DFT results

crystal  symmetry  case  theory  computed minimum vertical band gap [eV]  lab value
Ba2BeN2  I4/mmm, #139  -  evGW0@r2SCAN  1.745  -
AlBN2  R3m, #160  +0.75% shear strain between [1-100] and [0001]  hybrid DFT (HSE06)  5.201  -
GeO6TeZn  P312, #149  -  AK13  3.194  -
Na2YAgI5Br  P1  -  TM  3.224  -
rock salt calcia  Fm-3m, #225  +2% biaxial strain in the (110) plane, other dimensions held  DFT (PBEsol)  3.880  unstrained CaO (NaCl type, Fm-3m): smallest direct gap = 6.88 eV (single crystal, 2 K, direct gap at X point)
CdI2-type hafnium disulphide  -  +3.6% uniaxial strain along [1-100], other dimensions held  M05  3.583  -
ZnHg4SSeTe3  Cm  on the lattice of CdHg4SSeTe3  HISS  0.272  -
BiCa2OSbSr2  I4mm, #107  +2% uniaxial strain along [001], other dimensions held  MS-PBEl  1.184  -